Simulation summary

TeO2(OH)⁻ (aq), singlet trigonal-pyramidal species by B3LYP-D4/C-PCM with no outer waters -> r(O–H) for the most positive H 0.975 angstrom, zero-point vibrational energy 44.0 kJ/mol, ligancy of Te 3
aqueous [CrCl2(OH)3(H2O)]²⁻, octahedral, quartet by B3LYP-D4/C-PCM with no outer waters -> r(O–H) for the most positive H 0.973 angstrom, zero-point vibrational energy 169.9 kJ/mol, ligancy of Cr 6